Calculated properties

1. Au (Fm-3m), Te on Au's site at the coherent twin boundary on (111): r2SCAN (VASP) (remark: this method missed its lab check) change in fault energy per 1% of sites, estimated for a dilute random solid solution -2.3 mJ/m²